compound & symmetry & case & theory & remark & result \\
\hline
clean Mo(110) & - & band of the rock of CH3 bonded to C (mixed with the twist of CH2 bonded to C and Zn; the 5th highest in wavenumber of 5 such; one mode per cell) at the reacting site after the step ZnEt2 → ZnEt* + Et*, 1.1 nm² cell & rev-vdW-DF2 & such values missed their lab check in r2SCAN+rVV10; the product may have lower forms & harmonic wavenumber 876 cm-1 \\
decomposition of Pt(PF$_3$)* to Pt* + PF$_3$* on Si-terminated PtSi(011), axes b < a < c, pre-dosed with 10.1 Si per nm² & - & 1.58 nm² cell & harmonic transition-state theory on optB88-vdW//rev-vdW-DF2 & the same calculation in rev-vdW-DF2 missed its lab check on clean surfaces' barriers; the surface itself rearranges; the saddle has no imaginary mode on a rigid slab & log10 of the backward rate constant in s⁻¹ (300 °C, per site at unit coverages) 7.4 \\
amorphous In-Ga-Zn oxide (In:Ga:Zn = 2:1:2) & - & O atom (neighbours Ga at 1.87 Å (which has 5 O), Zn at 1.88 Å (4 O), Zn at 1.90 Å (5 O); 3.7 Å from the defect) at an O vacancy holding one H (charge +1; as H on metal; the missing O was bonded to 1 In and 3 Zn; nearest metals Zn at 1.9 Å, Zn at 2.3 Å, Zn at 2.5 Å, In at 2.8 Å and Zn at 3.8 Å) & LAK ΔSCF on r2SCAN geometries & not checked against measurements; a learned potential made the glass; without the cell's charged background, about 0.2 eV higher per unit of positive charge & core-level O 1s binding-energy shift (relative to its element's mean in the defect-free film) -0.46 eV \\
homogeneous gas reaction in which SiHF$_3$ and AlH$_3$ swap ligands to yield SiH$_2$F$_2$ and AlH$_2$F & - & - & transition-state theory with Eckart tunneling on PBE0-D3(BJ)//ωB97X-D3(BJ) & not checked against measurements; overstated, as the saddle lies below the reactants & log10 of the rate constant in cm³ molecule⁻¹ s⁻¹ (100 °C, high-pressure limit) -12.9; log10 of the rate constant in cm³ molecule⁻¹ s⁻¹ (200 °C, high-pressure limit) -12.9; log10 of the rate constant in cm³ molecule⁻¹ s⁻¹ (300 °C, high-pressure limit) -12.9; log10 of the rate constant in cm³ molecule⁻¹ s⁻¹ (400 °C, high-pressure limit) -12.9 \\
gas-phase dissociation Ru(NH2)(hfac)(CO)2 → Ru(NH2)(hfac)(CO) + CO & - & hfac: hexafluoroacetylacetonato & r2SCAN-D4//ωB97X-D3(BJ) & not checked against measurements; a ground state's spin is unsure & bond dissociation energy at 0 K 1.81 eV \\
amorphous In-Zn oxide (In:Zn = 5:1) & - & O atom (neighbours Zn at 2.11 Å (which has 5 O), Zn at 2.16 Å (4 O), In at 2.17 Å (5 O), In at 2.18 Å (3 O); 2.62 Å from the defect) at an O vacancy (charge 0; the missing O was bonded to 2 In and 1 Zn; nearest metals In at 1.2 Å, In at 2.1 Å, Zn at 2.2 Å, Zn at 3.1 Å and In at 3.4 Å), 1 eV broadening, energy scale calibrated to ZnO's measured peak & r2SCAN with a full core hole & such values missed their lab check; a learned potential made the glass & peak energy of the O K-edge absorption (5th of 5 peaks) 545.1 eV \\
p(2×2)-O/Ir(111) (0.25 ML, fcc hollow) & - & surface Ir atom (bonded to 9 Ir, and to F of the adsorbate; 1.3 Å below the adsorbate-free surface's top heavy atom) beside intact adsorbed SiMe3F, coverage 0.98 per nm² & r2SCAN ΔSCF on r2SCAN+rVV10 geometries & its lab check passed, but had no case like this & core-level Ir 4f7/2 binding energy (from the Fermi level, calibrated to one measured line) 60.27 eV; core-level Ir 4f7/2 binding-energy shift (relative to the substrate's own line) -0.54 eV; initial-state part of the Ir 4f7/2 shift (relative to the substrate's own line) -0.51 eV; final-state (screening) part of the Ir 4f7/2 shift (relative to the substrate's own line) -0.03 eV \\
gaseous IrHCl3 & - & name: trichlorohydridoiridium & G0W0@ωB97X-D3(BJ)//ωB97X-D3(BJ) & not checked against measurements & binding energy of occupied level 1 (counted from the highest, with levels of like energy grouped) 9.7 eV; binding energy of occupied level 2 (counted from the highest, with levels of like energy grouped) 10.0 eV; binding energy of occupied level 3 (counted from the highest, with levels of like energy grouped) 10.3 eV; binding energy of occupied level 4 (counted from the highest, with levels of like energy grouped) 10.6 eV; binding energy of occupied level 5 (counted from the highest, with levels of like energy grouped) 11.5 eV; binding energy of occupied level 6 (counted from the highest, with levels of like energy grouped) 11.9 eV \\
solid Al3Dy(Me)12 & - & molecular crystal, space group P21/c, 8 formula units per primitive cell & rev-vdW-DF2 & - & shortest intermolecular Al-C contact 4.21 Å \\
α-quartz silicon(IV) oxide & P3$_2$21 & (Mg$_{Si}$ + P$_{Si}$) complex, net spin 1 μB at charge +2 and 0 μB at charge +1 & DD-r2SCAN & it has rearranged away from the named sites; such values missed their lab check & emission width at 0 K (electron capture at charge +2) 0.67 eV \\
Si(100)-(2×1) with every dimer capped by one OH and one H, the OH groups aligned on one side of the row & - & Hf atom (bonded to 4 N, and to O of the surface) of intact adsorbed Hf(NEtMe)4, coverage 0.42 per nm² & r2SCAN ΔSCF on r2SCAN+rVV10 geometries & not checked against measurements; the surface is metastable, as it has a lower form; at best metastable, as a reacted form is lower; less sure for a transition metal in a compound & core-level Hf 4f7/2 binding-energy shift (relative to Hf bonded to 4 N in gaseous Hf(NEtMe)4) -0.19 eV; initial-state part of the Hf 4f7/2 shift (relative to Hf bonded to 4 N in gaseous Hf(NEtMe)4) 0.76 eV; final-state (screening) part of the Hf 4f7/2 shift (relative to Hf bonded to 4 N in gaseous Hf(NEtMe)4) -0.95 eV \\
bare InP (110) substrate & - & Cl atom (bonded to Si, and to In of the surface) of intact adsorbed SiMe3Cl, coverage 0.68 per nm² & PBEsol ΔSCF on r2SCAN+rVV10 geometries & its lab check passed, but had no case like this & core-level Cl 2p3/2 binding energy (from the vacuum level of the adsorbate-free surface, calibrated to one measured line) 204.83 eV \\
BN & F-43m & Mg on B's site next to a vacancy of N, charge +2, atom: B with 3 N at 1.46 Å, 1.9 Å from the defect & PBEsol ΔSCF on r2SCAN geometries & such values missed their lab check, which had only other elements; less sure, as charge may have moved towards the hole & core-level B 1s binding-energy shift (relative to the perfect crystal) 1.61 eV \\
amorphous gallium zinc oxide with an atomic Ga:Zn ratio of 5:1 & - & O atom (bonded to 3 Ga; 3.81 Å from the defect) at an O vacancy (charge +2; the missing O was bonded to 3 Ga; nearest metals Ga at 2.3 Å, Ga at 2.3 Å, Ga at 2.9 Å, Ga at 3.0 Å and Zn at 3.3 Å) & HSE06 on r2SCAN geometries & such values missed their lab check; a learned potential made the glass; includes a lasting rearrangement of the glass & quadrupole coupling C_Q of ¹⁷O 7.02 MHz \\
Si–Ge bond cleavage in SiH(GeH$_3$)(OH)-GeH$_3$ (SiGe cluster model) by OH⁻ and N(CH$_3$)$_4$⁺ in aqueous solution & - & 3 further explicit waters, etchant at 1 mol/L, its parts already together, associative path & ωB97M-V/SMD//B3LYP-D4 & this method missed its lab check; ωB97M-V's barriers for Ge and SiGe are far above those from measured etch rates & Gibbs energy barrier at 25 °C (largest rise from the reactants or any minimum reached first) 59.5 kJ/mol; log10 of the Eyring rate per bond in s⁻¹ (25 °C, 1 mol/L of preassociated etchant) 2.4 \\
amorphous HfO2 with 6.7 OH per nm² & - & recoil ejection of Hf(OH) from the surface, kick along the outward normal to the group Hf(OH) as a whole, which has 5 Hf-O bonds to the surface and whose Hf lies 3.64 Å below the highest atom, 1.19 nm² cell at 0 K & HSE06 on r2SCAN geometries & not checked against measurements; a learned potential made the glass & frozen-atom removal energy (to take neutral Hf(OH) far away with every atom frozen) 19.91 eV \\
bixbyite diindium trioxide & - & (Al$_{In}$ + Mo$_{In}$) complex, charge +1, spin 1, on the In site with 6 O at a mean 2.18 Å and the In site with 6 O at a mean 2.19 Å, about C1 symmetry & HSE06 hybrid DFT & - & net spin on all the Al atoms 0.01 electrons; net spin on all the In atoms 0.05 electrons; net spin on all the Mo atoms 1.64 electrons; net spin on all the O atoms 0.30 electrons \\
bare monoclinic ZrO2(-111) & - & C atom (bonded to 3 H and C) of intact adsorbed BuSH, coverage 0.75 per nm² & r2SCAN ΔSCF on r2SCAN+rVV10 geometries & its lab check passed, but had no case like this; at best metastable, as a reacted form is lower & core-level C 1s binding energy (from the vacuum level of the adsorbate-free surface, calibrated to one measured line) 289.71 eV \\
anatase TiO2 (I41/amd) with Hf on 3.12% of the Ti sites (9.1×10²⁰ cm⁻³) & - & periodic array of neutral dopants, at the undoped r2SCAN lattice, no spin-orbit coupling & LAK on r2SCAN geometries & not checked against measurements & band velocity relative to the undoped band's (corrected for the array's band folding, conduction band, at the level that one electron per dopant would reach) 1; spectral weight kept by the unfolded band (conduction band, at the level that one electron per dopant would reach) 95 %; share of the band on Hf (conduction band, at the level that one electron per dopant would reach) 0.4 %; share of the band on the replaced atom before doping (conduction band, at the level that one electron per dopant would reach) 3.0 % \\
IGZO (ZnInGaO$_4$) & R3m & point defect Ag$_{Zn}$, ordered model, charge +1, no free-carrier scattering, 1e20 defects/cm³, 300 K, relaxation-time approximation & PBEsol (partly with r2SCAN force constants) + T-matrix and Boltzmann transport & the same calculation in r2SCAN missed its lab check on dopants that give free carriers; the defect's scattering is probably a little low; the real, disordered material conducts heat much less well & phonon frequency (below which 50% of the heat is carried) 1.3 THz; phonon mean free path (below which 50% of the heat is carried) 210 nm \\
V_O–N complex near the a-Al$_2$O$_3$/bixbyite In$_2$O$_3$(001) interface & - & 4.7 Å into the bixbyite In2O3 from interface 1 & HISS & one site in one model; a metastable level in HSE06; the defect moves or rebonds away from this site; includes a wider rearrangement of the stack; the same calculation in HSE06 missed its lab check & transition level above valence band of bixbyite In2O3 (+4/+3) 2.16 eV \\
As dangling bond backed by one As atom, one Ga atom and one In atom near the Al$_2$O$_3$ interface with the As-terminated (001) face of In$_{0.5}$Ga$_{0.5}$As & - & 1.4 Å into the In0.5Ga0.5As from interface 2, the lower As-terminated (001) face of In0.5Ga0.5As against Al2O3, total charge 0, reaction: As-H → H in one of that atom's back bonds & RPBE + transition-state theory with a kT/h prefactor & one path at one site in one model; the bonds that change differ from those named; not checked against measurements & log10 of the zero-point-corrected reverse rate per second (at 125 °C) -1.6; log10 of the zero-point-corrected reverse rate per second (at 400 °C) 4.6 \\
SiH$_3$N(CH$_3$)$_2$* dissociation to SiH$_2$N(CH$_3$)$_2$* + H* on the (111) face of Si-terminated NiSi$_2$ carrying 5.2 CH$_2$CHCH$_2$ per nm² & - & 1.15 nm² cell & rev-vdW-DF2 & this method missed its lab check on clean surfaces' barriers; the surface itself rearranges; the layer has a lower arrangement that the search missed; the search may have missed a lower arrangement of the layer; the barrier may be too low, as DFT didn't follow the whole path & activation barrier from the adsorbed reactant 1.99 eV \\
amorphous indium zinc oxide with an atomic In:Zn ratio of 2:1 & - & O atom (bonded to 3 In and 1 Zn; 2.87 Å from the defect) (the lower in coupling of 2 such) at interstitial H (charge -1; as H on metal; nearest metals In at 1.8 Å, In at 2.0 Å, Zn at 2.9 Å, Zn at 3.1 Å and In at 3.4 Å) & HSE06 on r2SCAN geometries & such values missed their lab check; a learned potential made the glass; usually not the lowest form at this charge & quadrupole coupling C_Q of ¹⁷O -0.35 MHz \\